DFT results

| Compound | Symmetry | Case | Method | Electron band mass [m₀] |
|---|---|---|---|---|
| cesium gold selenide CsAuSe2 | P4/mbm | at 0.5 GPa | r2SCAN | 0.55 |